Simulation summary

compound & symmetry & method & average volume per atom [Å^3/atom] \\
\hline
MnFe2Si3 & #65 & DFT-PBEsol & 12.9 \\